TASK on r²SCAN geometries gives crystalline InGaZnO4 (R3m) containing 7.7×10²⁰ cm⁻³ of substitutional Pb on 6.25% of the In positions (gallium and zinc occupying different crystal layers, neutral dopant superlattice, r2SCAN cell parameters of the undoped host, SOC excluded) (remark: not checked against measurements) a calculated majority-spin in-gap impurity band centroid above the valence band edge of 1.54 eV, a calculated low-energy edge of the spin-majority impurity band (IB) in the forbidden gap, measured from the VB top of 1.41 eV, a calculated height of the majority-spin in-gap dopant band top above the VB edge of 1.56 eV, an occupied fraction of the impurity-derived majority-spin gap states of 100 %, a Pb-projected weight of the in-gap impurity band (majority spin) of 36 % and a contribution of the atoms neighboring Pb to the majority-spin in-gap impurity band of 53 %.
hybrid DFT (HSE06) gives a vacant gallium site neighboring a titanium substitutional on gallium in monoclinic gallia (charge +1, spin 1/2, on the Ga site with 4 O at a mean 1.84 Å and the Ga site with 4 O at a mean 1.84 Å, about C2 symmetry, nucleus: O with 2 Ga at 1.98 to 1.99 Å, with the most spin, mean of 2 alike) (remark: the ground state is unsure; may be spin-contaminated) a p-orbital spin population in the atom's PAW sphere of 0.737 electrons.
r²SCAN on HSE06 geometries gives a mercury substitutional on silicon in quartz (silicon(IV) oxide) in P3221 (charge +1, spin 3/2, about C1 symmetry, nucleus: Si with 4 O at 1.60 to 1.67 Å, 1.67 Å from the atom with the most spin) (remark: a lower, rearranged state exists; the ground state is unsure) an integrated spin magnetization in the atom's Voronoi volume of -0.004 electrons.
hybrid DFT (HSE06) predicts that a zinc substitutional on aluminum neighboring a fluorine substitutional on oxygen in α-aluminium oxide in R-3c (charge +1, spin 1/2, about C1 symmetry, nucleus: Al with 6 O at 1.85 to 1.95 Å, 1.95 Å from the atom with the most spin) (remark: the isotropic part lacks core polarization) has a ²⁷Al isotropic hyperfine coupling constant of -14.6 MHz and a b(²⁷Al) = (A∥ − A_iso)/2 of 0.97 MHz.
HISS predicts that an osmium substitutional on titanium in tetragonal strontium titanium oxide (total magnetic moment 0 μB for q = +4 and 1 μB for q = +3) (remark: an unsure charge correction; depends on the cell's size; may include a distortion of the host itself; from an extrapolated curve; such barriers missed their lab check, and real ones can be far lower) has a classical e⁻ capture barrier (CCD curve crossing, q_initial = +4) of 1.66 eV.
r²SCAN ΔSCF on HSE06+D3(BJ) geometries predicts that a Mo atom (bonded to 5 S at 2.36 to 2.40 Å and 1 Cl at 2.81 Å; bonded to the added Cl; 3.0 Å into the monolayer MoS2 from the other interface) at Cl on S's site with added H (charge 0; spin moment 2 μB; 0.5 Å into the monolayer MoS2 from the interface) in a stack of a-HfO2 on monolayer MoS2 (remark: atoms' shifts narrowly missed their lab check; one small model of the interface; the mean of any spin-split line) has a Mo 3d binding-energy shift relative to the defect-free monolayer MoS2 mean line of -0.76 eV.
DD-r²SCAN predicts that a nitrogen interstitial in zinc-blende gallium monoarsenide (ground-state structure at each charge state q) has a relaxation volume ΔV_rel of the 0 charge state of 11.2 Å³, a biaxial strain coefficient of the defect formation energy ((001) plane, tensile positive), lowest value over all orientations, charge state 0 of -123 meV/%, a maximum dE_f/dε over defect orientations for biaxial tensile strain in the (001) plane, charge state 0 of 68 meV/%, a strain derivative of the defect formation energy for uniaxial stress along [110] (tensile strain positive), charge state 0, minimum over defect orientations of -61 meV/% and a rate of change of the formation energy with uniaxial-stress tensile strain along [110], q = 0, highest value over orientations of 83 meV/%.
hybrid DFT (HSE06) predicts that a near-interfacial V_Si center in a Si4O5N2-on-Si(001) stack (3.3 Å on the Si side of interface 2, site bonded to 4 Si atoms) (remark: one site in one model; a metastable level; includes a wider rearrangement of the stack; the carrier is trapped on other atoms nearby; its rebonding leaves an atom further out short of a bond; not converged with the cell's size; a broken-symmetry spin state; this method missed its lab check) has a Fermi energy relative to the Si VBM at which charge states 0 and -1 are equally stable of 1.13 eV, an EC − Et (0/-1, Si) of -0.01 eV, an Et − Ev (0/-1), a-Si4O5N2 of 3.34 eV, an energy from the 0/-1 transition level up to the amorphous Si4O5N2 CBM of 2.67 eV, a Fermi energy relative to the Si VBM at which charge states -1 and -2 are equally stable of 1.11 eV and an EC − Et (-1/-2, Si) of 0.01 eV.
r²SCAN molecular dynamics gives the recoil ejection of ZnF from the surface of amorphous InGaZnO4 slab, bare before O was replaced by 2 F at 3.4 per nm² (kick along the outward normal to the group ZnF as a whole with ligands that it shared with its neighbours, which has 2 Zn-O, 2 Zn-F and 1 F-Ga bonds to the surface and whose Zn lies 1.20 Å below the highest atom, 1.16 nm² cell at 0 K, one trajectory after a recoil of 7.585 eV) (remark: may be off, as the trajectory didn't conserve energy well; a learned potential made the glass) a potential energy change ΔV at 14.04 fs along the trajectory of 1.30 eV, a potential energy change ΔV at 28.33 fs along the trajectory of 2.20 eV, a potential energy change ΔV at 44.14 fs along the trajectory of 3.06 eV, a potential energy change ΔV at 64.76 fs along the trajectory of 3.69 eV, a potential energy change ΔV at 88.76 fs along the trajectory of 4.67 eV and a potential energy change ΔV at 115.76 fs along the trajectory of 5.31 eV.
optB88-vdW//rev-vdW-DF2 predicts that the reaction TiO(CH3CH(CH3)O)3* → TiO(CH3CH(CH3)O)2* + CH3CH(CH3)O* on N/Ti-terminated TiN(100) (remark: this method puts whole depositions too far uphill) has a reaction energy E_rxn, non-interacting separate adsorbates of 0.98 eV.
HSE06 ΔSCF on r²SCAN+rVV10 geometries gives a surface O atom (bonded to 3 Hf, and to W of the adsorbate; 1.0 Å below the adsorbate-free surface's top heavy atom) beside intact adsorbed W(NtBu)2(NMe2)2 on OH-terminated m-HfO2(-111) (terminal OH: 2.3 nm⁻², bridging OH: 2.3 nm⁻²) (θ = 0.57 nm⁻²) (remark: its lab check passed, but had no case like this; at best metastable, as a reacted form is lower) an O 1s core ionization energy (relative to the vacuum level of the surface with no adsorbate, calibrated using one experimental peak) of 535.21 eV and an EB(O 1s) − EB(substrate O 1s) of 0.01 eV.
r²SCAN-D4//ωB97X-D3(BJ) predicts that the gas-phase ligand exchange IrCl(CO)3 + Al(N(CH3)2)3 → Ir(N(CH3)2)(CO)3 + Al(N(CH3)2)2Cl (remark: not checked against measurements) has a reaction enthalpy ΔHr (298 K) of -7.2 kJ/mol.
BEEF-vdW on rev-vdW-DF2 geometries predicts that an ordered monolayer of the phosphonic acid C8H19O3P (R-PO(OH)2 → RPO3H* + ½ H2, R = octyl) on Nb(110) (clean surface) (4.34 × 10¹⁴ molecules/cm², 1 per cell) (remark: not checked against measurements) has an average reaction energy per adsorbate (uncoated surface and gas as reference, negative = favourable) of -3.13 eV and a Φ_bare of 4.68 eV.
rev-vdW-DF2 predicts that the band of the C-C stretch of CH bonded to two C and Ru (mixed with the bend of CH bonded to two C and Ru; the 3rd highest in wavenumber of 3 such; 2 modes per cell) at the reacting site after the step Si-H* + Ru(EtCp)(dmpd) → Si-Ru(EtCp)* + Hdmpd (dmpd = 2,4-dimethylpentadienyl) on H-terminated Si(100)-(2×1) (one H per dimer atom) (slab model with a cell area of 1.2 nm²) (remark: not checked against measurements; the product may have lower forms) has an out-of-plane IR intensity per cell of 1.0 km/mol.
hybrid DFT (HSE06) predicts that an As dangling bond (back-bonded to two Ga and one In) near the Al2O3/In0.5Ga0.5As(110) interface (1.0 Å into the In0.5Ga0.5As from interface 1, the upper (110) face of In0.5Ga0.5As against Al2O3, total charge 0, reaction: As• + NH3 → As-NH2 + H) (remark: one path at one site in one model; the released atom ends up bonded, not free; an end point may not be fully relaxed; more than one step, with one saddle converged; not checked against measurements) has a barrier height for the reverse reaction of 0.87 eV.
harmonic transition-state theory on optB88-vdW//rev-vdW-DF2 gives the reaction TiCpCl3* + H* → TiCpCl2* + HCl* on Si/Ti-terminated Ti5Si3(0001) (remark: the same calculation in rev-vdW-DF2 missed its lab check on barriers; the program warned about an electronic state; an adsorbate's ring lies on the surface, and has nearly left its metal; the path's real top is probably higher; only an estimate, as no saddle converged) a common logarithm of the rate constant of the back reaction in s⁻¹ per site, at 300 °C and unit coverages of 7.9.
ωB97M-V/C-PCM//B3LYP-D4 gives neutral V–O bond hydrolysis in VO(OH)2–OVO(OH)2 (V2O5 cluster model) in water (3 extra explicit H2O, pure water, hydrolysis reaction) (remark: this method missed its lab check; includes the metal's uptake of water; the metal may hold too few waters; forms with a further bridge, which can be much lower, were left out) a free energy of the pre-reaction complex with respect to the isolated reactants at 25 °C of 22.4 kJ/mol and a Gibbs free energy of activation for V–O bond cleavage at 25 °C relative to the separated reactants of 50.4 kJ/mol.
RPBE//r²SCAN+rVV10 predicts that the etch step (*Ge)2(*GeI)GeI + H2O(g) → (*Ge)2(*GeI)Ge(OH) + HI(g) (H2O replacing I) on Ge(100)-(2×1), with one I on each dimer atom (1.28 nm² cell) (remark: r2SCAN+rVV10 missed its lab check on barriers) has a barrier height ΔE‡ above the adsorbed pre-reaction complex of 0.93 eV, a transition-state energy minus the sum of the isolated reactant energies of 1.27 eV, a reverse barrier from the adsorbed products of 0.90 eV and an overall Ea (max. rise from any state to a later one, incl. desorption) of 1.27 eV.
DFT (r2SCAN) predicts that an extra S atom in amorphous TaN (in one cell, at the most stable site, with nearby atoms Ta 2.49, Ta 2.56, Ta 2.56, Ta 2.57, Ta 2.58, N 2.84, N 2.86, Ta 3.13 Å away) (remark: a most stable site has a host atom moved to another place, and a lower one may have been missed; a learned potential made the glass) has a q_Bader(S) of -1.14 e, an approximate partial atomic volume of sulfur of 10.7 Å³ and a maximum host-atom displacement (N atom) of 2.81 Å.
PBE0-D3(BJ)//ωB97X-D3(BJ) gives the gas-phase ion-pair formation e⁻ + MoCl(NCMe)2 → MoCl(NCMe)⁻ (rearranged) + MeCN⁺ + e⁻ (NCMe: acetonitrile) (remark: not checked against measurements) a thermochemical onset at 0 K of 12.24 eV.
r²SCAN on rescaled RPBE geometries predicts that an argon interstitial in cobalt metal in Fm-3m (FM host, Ar pressure 1 bar, compound phases excluded) (remark: not checked against measurements; the small cell strains the interstitial, raising its energy; this functional tends to overestimate metals' moments) has a base-10 logarithm of the solid solubility of argon at 100 °C in atoms per matrix atom of -161.6, a base-10 logarithm of the solid solubility of argon at 400 °C in atoms per matrix atom of -92.7 and a base-10 logarithm of the solid solubility of argon at 800 °C in atoms per matrix atom of -60.7.
DFT (r2SCAN) gives V_O+H near the SiO2/4H-SiC polar-face interfaces (5.0 Å into a-SiO2 from interface 1 (a-SiO2 on Si-face (0001) 4H-SiC)) (remark: one site in one model; the same calculation in HSE06 missed its lab check) a (+1/0) charge transition level above the VBM of 4H-SiC of 1.28 eV.
HSE06 (relaxed in HSE06) gives F on O's site in amorphous In-Ga-Zn oxide (In:Ga:Zn = 3:2:1) (at an O site originally bonded to Ga at 1.84 Å, In at 2.08 Å, In at 2.11 Å) (remark: a learned potential made the glass; not checked against measurements; one site in one model) a Fermi level, counted upwards from the conduction band minimum, at which the ion takes two electrons and parts into a neutral O vacancy and a distant ion (charge +1) of 0.66 eV.
ωB97M-V/SMD//B3LYP-D4 gives aqueous SiF3-OAl(OH)3⁻ (before reaction begins at the bond denoted by the dash) (remark: continuum solvation is poor at so high a charge) a Wiberg index of the scissile Si–O bond to the leaving group of 0.91, an IAO net charge q(Si) of the central atom of 2.12 e, an IAO atomic charge on the departing O atom of -1.07 e, an E(HOMO) of -10.439 eV and an energy of the lowest unoccupied molecular orbital (which may be diffuse) of 0.563 eV.